Computed values

Sr2IrAuC (strontium iridium gold carbide) [P4/mmm], Ba-for-Sr substitution, site fraction 1/12 | DFT-r2SCAN | density of electronic states g(E) within roughly 0.4 eV on either side of the Fermi level 0.341 states/eV per atom